{"compound": "BaRh2C", "space_group": "P4/mmm", "method": "anisotropic Eliashberg theory in PBEsol", "T_c (aniso. Eliashberg) [K]": 0.8}
{"compound": "LiAl(CN2)2", "space_group": "#122", "method": "r2SCAN+D4", "volumetric mass density [g/cc]": 1.91, "energy above the lowest-energy combination of other phases [meV per atom]": 54}
{"compound": "CaReB4", "space_group": "#65", "method": "DFT-r2SCAN", "volume [A^3/atom]": 10}
{"compound": "Ba2PtCuP2", "space_group": "#25", "method": "DFT-PBEsol", "volume [A^3/atom]": 23}
{"compound": "Ba3B2Se6", "space_group": "C2/c", "method": "r2SCAN+rVV10", "volume [A^3/atom]": 28}
{"compound": "CsAu3S2", "space_group": "#164", "method": "DFT-HSE06", "calculated E_g [eV]": 2.6}
{"compound": "ThNI", "space_group": "P4/nmm", "method": "HSE06+D3", "calculated lowest direct bandgap [eV]": 3.54, "volumetric mass density [g/cc]": 8.44, "energy above the lowest-energy combination of other phases [meV per atom]": -361}
{"compound": "SrPt2Si2", "space_group": "P4/nmm", "method": "DFT-r2SCAN", "magnetization M [μ_B/atom]": 0.0}